{"compound": "BaSbO3", "space_group": "C2/m", "system": "under uniaxial strain of +1.5% in the [001] direction", "method": "HSE06", "first-shell Sb bond distance (max.) [Å]": 2.258, "mean strain normal to the load axis [%]": -0.468}
{"compound": "Pb2NbN3", "space_group": "C2/c", "method": "PET-MAD-S 1.6 (machine-learned potential)", "remark": "without LO-TO splitting", "highest Γ-point phonon frequency [1/cm]": 931}
{"compound": "aluminum tetraoxycarbide", "space_group": "Cmc2_1", "system": "under uniaxial strain of -0.5% in the [100] direction", "method": "HSE06", "optical absorption threshold at 10 per micron [eV]": 6.361, "reflectance (589 nm) [%]": 7.204, "refractive index n (λ = 589 nm)": 1.734, "extinction coefficient κ (λ = 589 nm)": 0.000, "refractive index n (λ = 193 nm)": 2.096, "extinction coefficient κ (λ = 193 nm)": 0.157, "experimental value": "unstrained Al4CO4 (orthorhombic): refractive index 2.01 (at 589 nm, greatest principal value)"}
{"compound": "Hf3Co6B3Si2Ge", "space_group": "Fmm2", "system": "biaxial ε∥ = -1.5%, (001) plane", "method": "r2SCAN", "cell volume per atom [Å3/atom]": 11}
{"compound": "lanthanum tantalate", "space_group": "Pbca", "system": "biaxial ε∥ = +1.2%, (001) plane", "method": "rev-vdW-DF2", "electron effective mass [m₀]": 0.59}
{"compound": "CsRb2AsO4", "space_group": "I-42m", "method": "r²SCANh", "theoretical energy band gap [eV]": 4.7}
{"compound": "In2Al4P3Bi3", "space_group": "P3m1", "method": "HSE06", "remark": "doubtful", "theoretical direct band gap [eV]": 0.281}
{"compound": "CdClI", "space_group": "P2_1/m", "system": "under uniaxial strain of +1.2% in the [001] direction", "method": "rev-vdW-DF2", "cell volume per atom [Å3/atom]": 32}
{"compound": "TaRuCoGa", "space_group": "F-43m", "system": "biaxial ε∥ = -2%, (111) plane", "method": "PET-OMat-S (machine-learned potential)", "cell volume per atom [Å3/atom]": 14}
{"compound": "AlGa4NP4", "space_group": "R3m", "method": "r2SCAN", "theoretical density [g/cm^3]": 4.043, "mean nearest-neighbour distance [Å]": 2.229, "a-axis length [Å]": 3.715, "c lattice constant [Å]": 45.75, "mean P-site bond distance (CN = 4) [Å]": 2.319}
{"compound": "Mo2Ga2C", "space_group": "P63/mmc", "method": "r2SCAN", "DOS within ~0.2 eV of EF [states/eV per atom]": 0.389}
{"compound": "SbAlPAs", "space_group": "Cm", "method": "MACE-MPA-0 (machine-learned potential)", "formation enthalpy [eV per atom]": -0.1}